{"compound": "monoclinic Sr2CaSnSe4 (strontium calcium tin selenide)", "space_group": "P2/m", "method": "r²SCAN", "remark": "doubtful", "conduction-band effective mass [m_e]": 0.32}
{"compound": "GeAl2O4", "space_group": "Ama2", "method": "AM05", "conduction-band effective mass [m_e]": 1.02}
{"compound": "rhombohedral ordered Ga0.2Al0.8P0.6As0.4", "space_group": "R3m", "method": "MVS", "conduction-band effective mass [m_e]": 0.34}
{"compound": "orthorhombic CuCsClI", "space_group": "Cmcm", "method": "r²SCAN", "conduction-band effective mass [m_e]": 0.31}
{"compound": "monoclinic BaHOAt", "space_group": "C2/m", "method": "GGA-PBEsol", "conduction-band effective mass [m_e]": 0.27}
{"compound": "rhombohedral RbSr2TlI6 (rubidium strontium thallium iodide)", "space_group": "R3", "method": "GGA-PBEsol", "conduction-band effective mass [m_e]": 0.90}
{"compound": "orthorhombic Al2Ga2N3P", "space_group": "Cmm2", "method": "r²SCAN", "conduction-band effective mass [m_e]": 0.25}
{"compound": "orthorhombic Cd2ZnBeSeTe3", "space_group": "Amm2", "method": "HISS+SOC", "conduction-band effective mass [m_e]": 0.15}
{"compound": "orthorhombic ordered K0.5Rb0.5NaCdTe2", "space_group": "C222", "method": "vdW-DF-cx", "conduction-band effective mass [m_e]": 0.14}
{"compound": "tetragonal Cs2ZnTiTe4 (cesium zinc titanium telluride)", "space_group": "I-42m", "method": "GGA-PBEsol", "conduction-band effective mass [m_e]": 1.15}
{"compound": "tetragonal ordered In0.2Al0.8P", "space_group": "I-4", "method": "r²SCAN", "remark": "doubtful", "conduction-band effective mass [m_e]": 0.33}
{"compound": "LaCuHfS4", "space_group": "Imma", "method": "GAM", "conduction-band effective mass [m_e]": 0.36}
{"compound": "tetragonal ordered Ga0.2Al0.8As0.4Sb0.6", "space_group": "I-4m2", "method": "r²SCAN", "remark": "doubtful", "conduction-band effective mass [m_e]": 0.25}
{"compound": "tetragonal Ta2SbAsO10", "space_group": "P-4", "method": "rMS-RPBEl", "conduction-band effective mass [m_e]": 0.52}
{"compound": "tetragonal Zr2HfSiO8", "space_group": "I-42m", "method": "GGA-PBEsol", "conduction-band effective mass [m_e]": 1.42}
{"compound": "tetragonal AgGeSeF", "space_group": "P4/nmm", "method": "DFT-LDA", "conduction-band effective mass [m_e]": 0.57}
{"compound": "trigonal CuAcSeO6", "space_group": "P312", "method": "r2SCAN+rVV10", "conduction-band effective mass [m_e]": 1.48}
{"compound": "orthorhombic ordered Sc0.8Ga0.2N", "space_group": "Immm", "method": "GGA-PBEsol", "conduction-band effective mass [m_e]": 0.27}
{"compound": "monoclinic ordered LiAlS0.5Se1.5", "space_group": "C2", "method": "r²SCAN", "conduction-band effective mass [m_e]": 0.41}
{"compound": "tetragonal ordered Cs0.5Rb0.5CaAs0.5Sb0.5", "space_group": "P4mm", "method": "MGGAC", "remark": "doubtful", "conduction-band effective mass [m_e]": 0.76}
{"compound": "rhombohedral LuLaCdSiO6", "space_group": "R3", "method": "GGA-PBEsol", "conduction-band effective mass [m_e]": 0.44}
{"compound": "tetragonal NaN3 (sodium nitride)", "space_group": "I4/mcm", "method": "DFT-LDA", "conduction-band effective mass [m_e]": 0.93}
{"compound": "tetragonal ordered RbNaS0.5Te0.5", "space_group": "P4mm", "method": "HLE17", "conduction-band effective mass [m_e]": 0.33}
{"compound": "monoclinic CaNb2O6 (calcium niobium oxide)", "space_group": "C2/m", "method": "r²SCAN", "conduction-band effective mass [m_e]": 1.22}